Calculated properties

Compound; Space group; Case; Theory; Result
YNb; Cm; -2% uniaxial strain along [100]; GGA-PBE; atomic volume 24.5 Å3/atom
ordered Ga0.5Al0.5Bi; R3m; on the lattice of GaAlSb2; GGA-PBEsol; "second-order elastic constant C44 19.39 GPa; VRH Poisson's ratio 0.347; isotropic aggregate VP 3.588 km/s; polycrystalline shear wave velocity 1.736 km/s; elastic-constant Debye temperature TD 189.4 K"
InAlO3; R-3c; -; GGA-PBEsol; formation energy per atom -2.28 eV per atom
PtZnSe2; C2/m; -; GGA-PBE; formation energy per atom -0.30 eV per atom